DFT results

HSE predicts that O vacancy in the vicinity of the a-InGaZn4O7/a-Al2O3 interface (1.9 Å deep in the a-Al2O3 layer measured from interface 1, bonded to 4 Al) (remark: one site in one model; one charge is only metastable; not converged with the cell's size; a lower structure may be missing; this method missed its lab check) has a transition level above valence band of amorphous InGaZn4O7 (+2/0) of 4.01 eV, a transition level below conduction band of amorphous InGaZn4O7 (+2/0) of -1.53 eV, a transition level above valence band of amorphous Al2O3 (+2/0) of 3.97 eV and a transition level below conduction band of amorphous Al2O3 (+2/0) of 1.47 eV.
HSE gives O vacancy with 2 added H atoms near the amorphous HfO2/amorphous InGaZn4O7 interface (d_int = 1.8 Å (in a-InGaZn4O7, from interface #1)) (remark: one site in one model; one charge is only metastable; the glass itself may hold the carrier; this method missed its lab check) a transition level above valence band of amorphous InGaZn4O7 (+1/0) of 2.60 eV.